Formula & Space group & System & Functional & Remark & Result \\
\hline
monoclinic HfO2 & - & O_i–H_i complex, total magnetic moment 1 μB for q = +2 and 0 μB for q = +1, metastable configuration at q = +2 & DD-r²SCAN & the pair isn't bound at some charges; one charge is only metastable; the host itself traps this carrier about as well & charge-state transition level (2+/+) referenced to the VBM 0.51 eV; charge-state transition level (2+/+) under the CBM 6.07 eV \\
HfZrO4 & Pc & La on Hf's site next to N on O's site, an ordered alloy, in its lowest form at each charge & HSE & the pair may not be bound; its two charges lie on unlike sites or axes; not checked against measurements & charge-state transition level (0/2-) referenced to the VBM 2.33 eV; rate of change with pressure of ET − EV for the (0/-2) level 12 meV/GPa; shift per unit pressure of the (0/-2) trap depth measured from the conduction band edge, EC − ET -1 meV/GPa \\